With HSE06 on r2SCAN geometries, we obtain for an O atom (bonded to 1 In, 1 Ga and 1 Zn; 3.45 Å from the defect) at an O vacancy (charge 0; the missing O was bonded to 2 In and 2 Zn; nearest metals In at 1.4 Å, Zn at 1.8 Å, In at 2.4 Å, Zn at 2.8 Å and In at 3.8 Å) in a-InGaZnO4 (remark: such values missed their lab check; a learned potential made the glass) a C_Q (e²qQ/h) of ¹⁷O of 5.92 MHz.